DFT results

1. tetragonal (P42/nmc) ZrO2 with Ge on 3.12% of the cation sites and uncompensated vacancies on 3.12% of the O sites, stress-free, one quasi-random Zr31GeO62 cell: r²SCAN+rVV10 (remark: not checked against measurements) short lattice constant of the pseudocubic cell 5.082 Å, intermediate axis length of the pseudocubic unit cell 5.082 Å, longest pseudocubic lattice parameter 5.192 Å
2. Rh(CH2CHCHCH2)Cp adsorbed on Rh(211) precovered with 11.2 H per nm², surface cell area 1.78 nm²: RPBE//rev-vdW-DF2 (remark: the same calculation in rev-vdW-DF2 missed its lab check on clean surfaces) formation energy (against Rh(CH2CHCHCH2)Cp(g)) -0.04 eV
3. bare Ru(0001), butanal adsorbed, 1.01 nm² cell: rev-vdW-DF2//r²SCAN+rVV10 (remark: this method missed its lab check on desorption) molecular adsorption energy (negative if bound) -1.35 eV
4. slab model of the orthorhombic Pca21 ZrO$_2$ (001) surface (free-standing, 6 cation layers), polar axis along c, 1×2 supercell (53 Å²) with 2 OH⁻ adsorbed on the positive surface and 2 H⁺ on the negative, 1 Si substituting for Zr in the negative surface's outermost cation layer: LDA on r²SCAN+rVV10 geometries (remark: not checked against measurements; sensitive to the arrangement of H) change in vacuum-level offset upon doping (positive-polarization face minus negative-polarization face) -0.96 eV